Simulation summary

At the r2SCAN level, PdPt2In4 (space group R-3m) shows a wavelength of the reflectance dip of 440 nm and a dip reflectivity R_dip of 51 %.

According to r2SCAN, NiYAs2 (space group #129) has a density of states at the Fermi energy of 0.77 per eV per atom.

According to r2SCAN+rVV10, C26H18N6PtS4 (space group #2) has a H 1s PDOS per atom integrated over occupied states of 0.6, a DOS-weighted average of E − E_VBM over occupied H 1s states of -7.29 eV, a S 3p PDOS per atom integrated over occupied states of 4.2 and a DOS-weighted average of E − E_VBM over occupied S 3p states of -3.68 eV.

According to r2SCAN, PrMgRh (space group Pnma) has a shortest Mg–Rh distance of 2.75 Å and a shortest Pr–Rh distance of 3.02 Å.